At the r2SCAN level, Mg2AlSn (I4/mmm, no. 139) shows a Fermi-level DOS including spin-orbit effects of 0.36 per eV per atom.

At the r2SCAN level, NbPd7Sb2 (I4/mmm, no. 139) shows a Fermi-level DOS including spin-orbit effects of 0.65 per eV per atom.

According to r2SCAN, Y4Pt (I4/m, no. 87) has a Fermi-level DOS including spin-orbit effects of 0.56 per eV per atom and a cohesive energy E_c including the spin-orbit interaction of 4.82 eV/atom.

According to r2SCAN, MgAg5Au4 (P-1, no. 2) has a Fermi-level DOS including spin-orbit effects of 0.27 per eV per atom.

According to r2SCAN, BaPdSn6 (P4/mmm, no. 123) has a Fermi-level DOS including spin-orbit effects of 0.54 per eV per atom.

According to r2SCAN, RhPd2Bi (P4/mmm, no. 123) has a Fermi-level DOS including spin-orbit effects of 0.37 per eV per atom.

According to r2SCAN+rVV10, NiIrSe4 (P2/m, no. 10) has a Fermi-level DOS including spin-orbit effects of 0.33 per eV per atom.

At the r2SCAN level, Fe13Ir3 (P4/mmm) shows a Fermi-level DOS including spin-orbit effects of 0.40 per eV per atom and a cohesive energy E_c including the spin-orbit interaction of 5.07 eV/atom.

At the r2SCAN level, Ba3Au2Si4 (C2/m, no. 12) shows a Fermi-level DOS including spin-orbit effects of 0.62 per eV per atom.

At the r2SCAN level, Y2MgPt4Ga3 (P-4m2, no. 115) shows a Fermi-level DOS including spin-orbit effects of 0.39 per eV per atom.

According to r2SCAN, ScHfPtCu (F-43m) has a Fermi-level DOS including spin-orbit effects of 0.62 per eV per atom and a cohesive energy E_c including the spin-orbit interaction of 5.48 eV/atom.

At the r2SCAN level, Ca4IrPt (C2/c, no. 15) shows a Fermi-level DOS including spin-orbit effects of 0.42 per eV per atom and a cohesive energy E_c including the spin-orbit interaction of 3.87 eV/atom.